Computed values

a-Al$_2$O$_3$ (7.2 OH/nm²), surface O atom (bonded to H and Al, and to Al of the adsorbate; 0.1 Å below the adsorbate-free surface's top heavy atom) beside intact adsorbed AlMe3, 0.90 nm⁻² coverage by HSE06 ΔSCF on r2SCAN+rVV10 geometries (remark: its lab check passed, but had no case like this; one small patch, and a learned potential made the glass; the surface is metastable, as it has a lower form; at best metastable, as a reacted form is lower; a bond of the surface opens) -> core-level O 1s binding energy (from the vacuum level of the adsorbate-free surface, calibrated to one measured line) 537.57 eV, core-level O 1s binding-energy shift (relative to the substrate's own line) 1.58 eV
hydroxylated m-HfO$_2$($\bar{1}$11) with terminal and bridging OH coverages of 2.3 and 2.3 nm⁻², surface O atom (bonded to H and Hf, and to W of the adsorbate; donating an H bond to O; 0.1 Å above the adsorbate-free surface's top heavy atom) beside intact adsorbed WF6, 0.76 nm⁻² coverage by PBEsol ΔSCF on r2SCAN+rVV10 geometries (remark: its lab check passed, but had no case like this) -> core-level O 1s binding energy (from the vacuum level of the adsorbate-free surface, calibrated to one measured line) 537.18 eV, core-level O 1s binding-energy shift (relative to the substrate's own line) 1.84 eV